First-principles data

We ran r2SCAN+rVV10 on cubic Cs2AgScCl6 [Fm-3m] and found that its bulk modulus K is 34 GPa.